double sulfur vacancy on adjacent sites of one atomic plane in suspended monolayer 2H-MoS₂ / rev-vdW-DF2 (remark: not checked against measurements) / q = 0 formation energy w.r.t. α-S: 5.62 eV / ΔEf, neutral charge state, Mo-rich conditions: 2.94 eV / ΔEf, neutral charge state, S-rich conditions: 5.62 eV
an adatom of Pd on free-standing monolayer 2H-WSe2 / rev-vdW-DF2 (remark: not checked against measurements) / formation enthalpy of the neutral defect with respect to fcc Pd: 2.05 eV